Crystal, Symmetry, Case, Method, Result
NiAs-type BaO, -, -1.2% uniaxial strain along [1-100], PBEsol, "energy relative to the unstrained cell 0.758 meV/atom; uniaxial stress, positive in tension -0.886 GPa"
BaSrMo₂O₈ (barium strontium molybdenum oxide), "Pm, #6", -1.6% biaxial strain in the (100) plane, r²SCAN+SOC, "energy relative to the unstrained cell 1.237 meV/atom; mean in-plane stress, positive in tension -0.737 GPa"
Mg2Cd3S5, R-3m, -1% biaxial strain in the (10-10) plane, r2SCAN, "energy relative to the unstrained cell 1.898 meV/atom; mean in-plane stress, positive in tension -1.603 GPa"
TiRhAs (titanium rhodium arsenide), "F4̄3m, #216", +1% uniaxial strain along [111], MACE-MPA-0 (machine-learned potential), "energy relative to the unstrained cell 0.679 meV/atom; uniaxial stress, positive in tension 1.262 GPa"
In₂AlP₂As, "I4̄m2, #119", "+1.6% biaxial strain in the (001) plane, other dimensions held", GFN1-xTB (tight binding), "energy relative to the unstrained cell 5.491 meV/atom; mean in-plane stress, positive in tension 2.144 GPa"
MgZnO₂ (magnesium zinc oxide), "Pmmn, #59", -0.75% biaxial strain in the (100) plane, LDA, "energy relative to the unstrained cell 1.298 meV/atom; mean in-plane stress, positive in tension -2.986 GPa"
Be3HgTe4, P-43m, +1.5% biaxial strain in the (110) plane, GFN1-xTB (tight binding), "energy relative to the unstrained cell 5.287 meV/atom; mean in-plane stress, positive in tension 2.321 GPa"
Ni₂Co₃Pd intermetallic, "P6̄m2, #187", -0.5% biaxial strain in the (11-20) plane, PET-OMat-S (machine-learned potential), "energy relative to the unstrained cell 0.588 meV/atom; mean in-plane stress, positive in tension -1.607 GPa"
Ge, "P4₃2₁2, #96", +3% biaxial strain in the (001) plane, SevenNet-0 (machine-learned potential), "energy relative to the unstrained cell 5.359 meV/atom; mean in-plane stress, positive in tension 1.266 GPa"
ZnBiI (zinc bismuth iodide), "Cmcm, #63", +1.6% uniaxial strain along [001], MACE-MPA-0+D3(BJ) (machine-learned potential), "energy relative to the unstrained cell 0.639 meV/atom; uniaxial stress, positive in tension 0.374 GPa"
double perovskite Ba₂ScSbO₆, -, +1.5% biaxial strain in the (001) plane, optB88-vdW, "energy relative to the unstrained cell 5.492 meV/atom; mean in-plane stress, positive in tension 3.946 GPa"
ilmenite-type LiNbO₃, "R3̄, #148", +3% shear strain between [1-100] and [11-20], PET-OMat-S (machine-learned potential), energy relative to the unstrained cell 1.611 meV/atom; shear stress 1.464 GPa